{"formula": "dissociation of aqueous [Zn(SO4)(H2O)5] into H⁺ and [Zn(SO4)(OH)(H2O)4]⁻", "case": "ligand, in any protonation state: sulfate", "xc": "ωB97M-V/SMD//B3LYP-D4 with no outer waters and a literature proton hydration energy", "remark": "this method missed its lab check; the method's mean absolute error on like measurements is 4.1 log units", "pKa value at 25 °C": 10.2, "standard molar Gibbs energy of reaction at 25 °C [kJ mol⁻¹]": 58.1}
{"formula": "non-crystalline Ga2O3", "case": "Ga atom (bonded to 4 O at 1.83 to 1.91 Å), defect-free, quenched sample 2", "xc": "LAK on r2SCAN geometries", "remark": "such values missed their lab check; a learned potential made the glass", "quadrupole interaction constant C_Q of the ⁷¹Ga nucleus [MHz]": 16.2}
{"formula": "the reaction MoO* → Mo* + O* on Si-terminated tetragonal MoSi2(112)", "xc": "optB88-vdW//rev-vdW-DF2", "remark": "this method puts whole depositions too far uphill", "ΔE_rxn (species adsorbed separately) [eV]": 0.40}
{"formula": "the reaction RuCl2* → RuCl* + Cl* on Al-terminated RuAl(100)", "xc": "rev-vdW-DF2", "remark": "this method puts whole depositions too far uphill", "ΔE_rxn (species adsorbed separately) [eV]": -0.54}
{"formula": "NbF5⁺ + NH3 + 2e⁻ channel in electron ionization of gas-phase NbF5(NH3)", "xc": "r2SCAN-D4//ωB97X-D3(BJ)", "remark": "not checked against measurements", "0 K thermochemical limit for the reaction [eV]": 14.37}
{"formula": "SiOCH model surface of methylated a-SiO2 (2.8 Si-CH3/nm², 1.4 OH/nm²)", "case": "tricarbonyl(trimethylenemethane)ruthenium adsorbed on a full inhibitor layer of HCOOH (bound by HCOOH + OH* → CHO2* + H2O; 1.4 per nm²), less one molecule per cell,, 1.45 nm² cell, gas at 10 Pa", "xc": "transition-state theory on optB88-vdW//r2SCAN+rVV10", "remark": "not checked against measurements; one patch of a glass that a learned potential made; the slab may have a lower form; with estimated vibrations", "log10 of the fractional coverage of physisorbed or chemisorbed intact molecules in equilibrium with the gas at 250 °C, not counting reactions": -8.0}
{"formula": "P21/c monoclinic phase of HfO2 with La dopants on 6.25% of cation sites and Nb co-dopants on 6.25%", "case": "clamped to the polar phase's (001) plane at -2% biaxial strain, in its own lowest orientation, one quasi-random Hf28La2Nb2O64 cell", "xc": "r2SCAN+rVV10", "effective coordination number of oxygen": 3.3, "average length of bonds to O [Å]": 2.109}
{"formula": "β-Si3N4(0001) with 6.0 NH2/nm² and 6.0 NH/nm²", "case": "band of the symmetric N-H stretch of hydrogen-bonded NH2 bonded to Si (the lower in wavenumber of 2 such; 2 modes per cell) at the reacting site after the step N-MoF5* + N2H4 → N-MoF4(NHNH2)* + HF (earlier: MoF6 binds at N-H and loses F as HF; one surface proton had also moved), 1.5 nm² cell", "xc": "DFT-PBEsol", "remark": "not checked against measurements; the product may have lower forms; rough, from few k-points", "absolute IR intensity A per cell (E ∥ surface, both directions summed) [km/mol]": 370}
{"formula": "pristine am-InGaZnO4 surface", "case": "N atom (bonded to 2 C and Ti; one of 2 alike) of intact adsorbed Ti(NMe2)4, coverage 0.86 per nm²", "xc": "PBEsol ΔSCF on r2SCAN+rVV10 geometries", "remark": "its lab check passed, but had no case like this; one small patch, and a learned potential made the glass; at best metastable, as a reacted form is lower", "N 1s core-level binding energy (CLBE, from the surface's pre-adsorption vacuum level, aligned to one measured peak) [eV]": 403.59}
{"formula": "interstitial O in amorphous In-Ga oxide (In:Ga = 1:5)", "case": "at a site where it rests at charge 0 as a peroxide ion, with O bonded to Ga at 1.93 Å, Ga at 2.01 Å, and O bonded to Ga at 1.94 Å, Ga at 2.18 Å, Fermi level at the conduction band minimum, against ½O2", "xc": "DFT (r2SCAN)", "remark": "a learned potential made the glass; not checked against measurements, and a related check on crystals missed; a single hole may be bound too weakly; one site in one model", "formation energy of the defect in the -1 charge state [eV]": 0.02}
{"formula": "diffusion of the Sc self-interstitial along the Σ5 (310)[001] symmetric tilt grain boundary in L12 Al3Sc", "xc": "RPBE", "remark": "not checked against measurements; the defect's lowest form includes an antisite, and might come apart; a path might leave an antisite behind", "activation energy for migration along [001] [eV]": 1.86, "activation energy for migration along [1-30] [eV]": 2.88, "migration barrier along the easiest direction, referenced to bulk [eV]": 1.07, "migration barrier in the easiest direction minus the bulk's, plus the segregation energy [eV]": -2.03}
{"formula": "a free-standing (101) film of 8 cation layers cut from tetragonal (P42/nmc) Hf0.5Zr0.5O2", "case": "indexed on a 3.6 × 3.6 × 5.2 Å cell, Hf and Zr in alternate planes, with 4 × (O replaced by 2 F) on each face per 45 Å² cell", "xc": "LDA on r2SCAN+rVV10 geometries", "remark": "not checked against measurements", "relative energy of the parent bulk polymorph, referenced to bulk monoclinic P21/c [meV per cation]": 84.7}
{"formula": "rhombohedral nickel subselenide", "case": "r2SCAN structure", "xc": "LAK + Boltzmann transport with a constant relaxation time", "remark": "the same calculation in r2SCAN missed its lab check on Hall coefficients for a constant mean free path", "ordinary Hall coefficient for B ∥ a and ω_cτ ≪ 1 at 295 K (R_H < 0 for electrons) [×10⁻¹⁰ m³/C]": -1.66, "low-field ordinary Hall coefficient R_H at 295 K for B ∥ c [×10⁻¹⁰ m³/C]": -1.26, "low-field ordinary Hall constant at 295 K, averaged over field directions (positive if hole-like) [×10⁻¹⁰ m³/C]": -1.53}
{"formula": "reaction Al(CH3CH(CH2)CH3)(EtCp)* → Al(CH3CH(CH2)CH3)* + (EtCp)* on Al/Co-terminated CoAl(110)", "xc": "harmonic transition-state theory on rev-vdW-DF2", "remark": "this method missed its lab check on barriers", "log10 of the backward rate constant in site⁻¹ s⁻¹ at 300 °C and unit coverages": 8.4}
{"formula": "Ru vacancy on the Si-terminated (111) surface of CsCl-type RuSi", "case": "ideal cut, lowest-energy termination", "xc": "r2SCAN + transition-state theory with r2SCAN vibrations", "remark": "this method missed its lab check on pure metals' adatoms; this ideal face wouldn't be stable in equilibrium", "lg D_defect (D in cm²/s, 300 °C)": -23.2, "lg(δD) for surface mass transport, δD in cm³/s, T = 100 °C, stoichiometric crystal": -52.7, "lg(δD) for surface mass transport, δD in cm³/s, T = 300 °C, stoichiometric crystal": -38.2, "lg(δD) for surface mass transport, δD in cm³/s, T = 400 °C, stoichiometric crystal": -34.2}
{"formula": "β-ZrF4(100) surface", "case": "top Zr atom (originally bonded to 6 F) carrying 2 CF3COO (the surface has 2 F fewer), 1.54 nm² cell", "xc": "r2SCAN+rVV10", "QTAIM charge of the Zr atom [e]": 2.89, "sum of the Bader charges of the ligands [e]": -1.35, "outward atomic displacement of Zr [Å]": 0.09, "shortest bond length between the Zr atom and the surface [Å]": 2.09, "number of unbroken bonds between the Zr atom and the surface": 5}
{"formula": "crystalline GaF3", "sg": "R-3c", "case": "etch reaction GaF3(s) + 2 Hhfac(g) → GaF(hfac)2(g) + 2 HF(g)", "xc": "r2SCAN+rVV10", "ΔE_overall per atom removed [eV]": 1.85}
{"formula": "gas-phase dissociative ionization e⁻ + GeCl3(OiPr) → GeCl2(OiPr) + Cl⁺ + 2 e⁻", "xc": "ωB97M-V//ωB97X-D3(BJ)", "remark": "not checked against measurements", "0 K thermochemical limit for the reaction [eV]": 16.86}
{"formula": "amorphous 1:3:6 indium-gallium-zinc oxide", "case": "Zn atom (neighbours O at 1.86, 1.91 and 1.93 Å; nearest metal Ga at 3.03 Å; 2.18 Å from the defect) at an O vacancy (charge +1; the missing O was bonded to 1 In, 2 Ga and 1 Zn; nearest metals Ga at 1.7 Å, Zn at 2.2 Å, In at 2.6 Å, Ga at 2.8 Å and Ga at 3.1 Å)", "xc": "HSE06 on r2SCAN geometries", "remark": "not checked against measurements; a learned potential made the glass; the isotropic part lacks core polarization; this form is never the stable one in HSE06", "⁶⁷Zn isotropic hyperfine parameter A_iso [MHz]": 23.9, "⁶⁷Zn hyperfine principal value (smallest in magnitude) [MHz]": 20.6, "principal ⁶⁷Zn hyperfine coupling constant of intermediate magnitude [MHz]": 21.8, "⁶⁷Zn HFC tensor principal value of greatest magnitude [MHz]": 29.4}
{"formula": "tetragonal SrTiO3", "sg": "I4/mcm", "case": "vacancy of Ti, charge -3, spin 1/2, about C1 symmetry, nucleus: Ti with 6 O at 1.86 to 2.06 Å, 1.94 Å from the atom with the most spin", "xc": "DD-PBE0 on HSE06 geometries", "remark": "this charge is never the stable one; some of the distortion may be the host's own", "⁴⁷Ti Fermi contact term a_iso [MHz]": 3.73, "⁴⁷Ti anisotropic hyperfine coupling b (A∥ = a + 2b) [MHz]": -0.50, "⁴⁷Ti quadrupolar coupling constant [MHz]": 27.3, "spin-up minus spin-down electron count in the atom's Voronoi cell [electrons]": -0.034}
{"formula": "HCl(ads) → Cl(ads) + H(ads) over Rh(111) at 7.9 nm⁻² CO precoverage", "case": "1.01 nm² cell", "xc": "harmonic transition-state theory on RPBE//rev-vdW-DF2", "log10 of the backward rate constant in site⁻¹ s⁻¹ at 300 °C and unit coverages": 5.7}
{"formula": "the Ta-terminated rock-salt TaN(111) / hcp Ru(0001) junction", "case": "listed from the bottom up, matched at 3:4 surface cells, strained by up to 0.2%, each crystal's close-packed rows turned from the last one's by 30°", "xc": "DFT (r2SCAN)", "remark": "this method missed its lab check; an idealized interface", "Ru-on-TaN work of adhesion [J/m^2]": 5.83}
{"formula": "silicon-rich hydrogenated amorphous silicon nitride (SiN:H) with 13% H (modelled as Si52N56H16)", "case": "reaction Si-N + HF → Si-F + H-N of one molecule with one Si-N bond, at one 1.71 Å bond picked as typical, with the attacked Si bonded to 1 H and 3 N, and the leaving N to 3 Si at angles of 115° and 118° to the bond", "xc": "rev-vdW-DF2 on r2SCAN+rVV10 geometries", "remark": "the same calculation in r2SCAN+rVV10 missed its lab check on reaction energies; the glass is a bond-switching model; the attacked bond doesn't fully break", "ΔE_rxn (vs. free molecule + empty glass, negative = favourable) [eV]": 0.85}
{"formula": "Si-terminated fluorite-type NiSi2(111) with one Al adatom per surface cell", "case": "cut with its top layer 0.78 Å above the next (Ni) layer, 151 Å² surface cell", "xc": "DFT (r2SCAN)", "remark": "not checked against measurements", "share of surface-reflected electrons that conserve k∥": 0.89, "fraction of electrons reflected into a different band": 0.28}
{"formula": "PtF2* on Si-terminated PtSi(011) (setting with b < a < c)", "xc": "rev-vdW-DF2", "remark": "this method missed its lab check; some starts fell apart, so it may be short-lived", "binding energy to the surface (negative if bound) [eV]": -3.46, "formation energy with Pt(s), HF(g) and H2(g) as reference states [eV]": 1.12}
{"formula": "amorphous 2:1:1 indium-gallium-zinc oxide", "case": "Zn atom (bonded to 4 O at 1.91 to 2.21 Å), defect-free, quenched sample 5", "xc": "DFT (r2SCAN)", "remark": "such values missed their lab check; a learned potential made the glass", "electric quadrupole interaction constant C_Q(⁶⁷Zn) [MHz]": 30.2, "EFG tensor asymmetry": 0.10}
{"formula": "4H-carborundum", "sg": "P63mc", "case": "Nb on the C site (NbC), 4H polytype, quasi-cubic (k) C site, charge +1, Nb relaxed off the site, no free-carrier scattering, 1e20 defects/cm³", "xc": "PBEsol (partly with r2SCAN force constants) + T-matrix and Boltzmann transport", "remark": "the same calculation in r2SCAN missed its lab check on dopants that give free carriers; from a small supercell, whose images affect the defect strongly", "average defect scattering rate of 2 THz phonons from mass contrast alone [ns⁻¹]": 0.85, "average defect scattering rate of 3 THz phonons from mass contrast alone [ns⁻¹]": 6.2, "average defect scattering rate of 4 THz phonons from mass contrast alone [ns⁻¹]": 38, "average defect scattering rate of 6 THz phonons from mass contrast alone [ns⁻¹]": 310, "average defect scattering rate of 8 THz phonons from mass contrast alone [ns⁻¹]": 78, "average defect scattering rate of 12 THz phonons from mass contrast alone [ns⁻¹]": 72}
{"formula": "gaseous SeH(tBu)", "case": "name: (tert-butyl)hydridoselenium", "xc": "B2GP-PLYP-D3(BJ)//ωB97X-D3(BJ)", "remark": "not checked against measurements; the ion is at best metastable", "AEA (anion consists of loosely bound fragments) [eV]": -0.19, "negative-ion vertical detachment energy (ion made up of loosely held fragments) [eV]": 2.27}
{"formula": "Ge4Se3S", "sg": "P-1", "case": "La on the Ge site (LaGe), an ordered alloy, on the 2i site with 1 S + 2 Se neighbours at a mean 2.53 Å", "xc": "r2SCAN+rVV10", "minimum La–S interatomic distance in charge state +1 [Å]": 2.94, "Δr(La) from the lattice site, q = +1 [Å]": 0.66}
{"formula": "clean anatase TiO2(101)", "case": "Mo atom (in ClMoO2; bonded to 2 O and Cl, and to O of the surface) of the adsorbed product of the step MoO2Cl2 → MoO2Cl* + Cl*, coverage 0.86 per nm²", "xc": "r2SCAN+rVV10", "remark": "the product may have lower forms", "shortest Mo-O bond distance [Å]": 1.67, "maximum Mo–O bond length [Å]": 1.75, "Mo-Cl bond distance [Å]": 2.30, "Mo(adsorbate)-O(surface) bond distance [Å]": 1.82, "vertical position with respect to the top non-H surface atom prior to adsorption [Å]": 1.5}
{"formula": "Y3Au2", "sg": "P4/mbm", "case": "r2SCAN structure", "xc": "r2SCAN+SOC + Boltzmann transport with a constant relaxation time", "remark": "the same calculation in r2SCAN missed its lab check on Hall coefficients for a constant mean free path", "ordinary Hall coefficient for B ∥ a and ω_cτ ≪ 1 at 295 K (R_H < 0 for electrons) [×10⁻¹⁰ m³/C]": 0.314, "low-field ordinary Hall coefficient R_H at 295 K for B ∥ c [×10⁻¹⁰ m³/C]": 26.8, "low-field ordinary Hall constant at 295 K, averaged over field directions (positive if hole-like) [×10⁻¹⁰ m³/C]": 9.13}
{"formula": "gaseous SiEtCl", "case": "name: chloro(ethyl)silicon", "xc": "ωB97X-D3(BJ)", "zero-point vibrational energy [eV]": 1.805}